Calculated properties

Formula & Symmetry & Functional & Result \\
\hline
Mg₂AgAu₄Zn & P4/mmm & r2SCAN meta-GGA & ωp 7.87 eV; rms Fermi velocity ⟨v_F²⟩^(1/2) 12.7 ×10⁵ m/s; ρλ 10.4 ×10⁻¹⁶ Ω m²; lowest Drude plasma frequency 7.41 eV; max. plasma freq. 8.09 eV; ρλ product along the best axis 9.72 ×10⁻¹⁶ Ω m² \\
Zr₂Pd₄Pt & C2/m & r2SCAN meta-GGA & ρλ along the worst axis 25.1 ×10⁻¹⁶ Ω m² \\
Li2Y2USe6 & C2/m & r²SCAN+rVV10 & net magnetic moment μ 0.00 μB/atom \\
LiUCl4 & I41/a & r²SCAN+U & closest Li–Cl contact distance 2.40 Å; closest U–Cl contact distance 2.87 Å \\
Bi6O5F8 & P1 & r²SCAN shifted to the HSE06 gap with spin–orbit coupling & direct absorption edge (α = 1 μm⁻¹) 3.94 eV; computed optical absorption onset relative to Eg 0.31 eV; direct absorption edge (α = 10 μm⁻¹) 4.55 eV; direct absorption coefficient at 589 nm 0.00 per μm; limiting efficiency of a 0.5-micrometre-thick solar cell based on the direct absorption spectrum 0.1 % \\
Tl2GeIBrCl2 & I4mm & r²SCAN+rVV10 & ΔEf -0.88 eV per atom \\
Bi3ScMo2O12 & C2/c & r2SCAN meta-GGA & computed energy band gap 3.10 eV \\
Ni₃Mn₂Nb(PO₄)₆ & P1 & HSE06 hybrid DFT & computed energy band gap 0.70 eV \\
CsRe₃O₆F₁₀ & P1̄ & r2SCAN meta-GGA & B/G 1.88; longitudinal sound velocity vL 1.89 km s⁻¹; transverse wave speed cT 1.05 km s⁻¹; vm 1.17 km s⁻¹; TD 136 K; glass limit of κ_lat 0.34 W/mK \\
C15H15FN4O4 & P-1 & r²SCAN+rVV10 & mean Bader atomic volume of carbon 8.5 Å³; mean Bader atomic volume of hydrogen 5.8 Å³; mean Bader atomic volume of oxygen 17.1 Å³; mean Bader atomic volume of nitrogen 12.0 Å³; mean Bader atomic volume of fluorine 15.9 Å³ \\
Y₂O₂(CO₃) & Cmcm & HSE06 hybrid DFT & computed energy band gap 6.03 eV \\
C16H14Cl2N2O2 & P21/c & r²SCAN+rVV10 & magnitude of CQ(N) 3.73 MHz; highest pure quadrupole resonance frequency of nitrogen 3.15 MHz; Vzz(Cl) 35.2 ×10²¹ V/m²; asymmetry parameter of the electric field gradient at Cl 0.11; magnitude of CQ(Cl) 69.6 MHz; highest pure quadrupole resonance frequency of chlorine 34.9 MHz \\
Li6Np2O7 & P-1 & r2SCAN meta-GGA & ΔEf -2.63 eV per atom \\
Ca₃Pt₂Sb₃ & Cmcm & r2SCAN meta-GGA & mean Bader atomic volume of calcium 14.4 Å³; mean Bader atomic volume of platinum 29.0 Å³; mean Bader atomic volume of antimony 31.0 Å³ \\
BaNb₂N₄ & Cc & r2SCAN meta-GGA & computed energy band gap 2.51 eV \\
LaCuGe₂ & Cmcm & r2SCAN meta-GGA & ε″ (interband, 0.5 eV) 69; ε″ (interband, 0.75 eV) 39; ε″ (interband, 1 eV) 31; ε″ (interband, 1.25 eV) 28; ε″ (interband, 1.5 eV) 25; ε″ (interband, 2 eV) 21 \\